Crystal; Space group; Case; Method; Quadrupole coupling eQVzz/h of ²⁷Al [MHz]; Net spin on the atom (in its Voronoi cell) [electrons]
α-Al2O3; R-3c; Nb on Al's site, charge 0, spin 1, about C3 symmetry, nucleus: Al with 6 O at 1.82 to 1.99 Å, 3.24 Å from the atom with the most spin, mean of 3 alike; r2SCAN on HSE06 geometries; -3.38; 0.005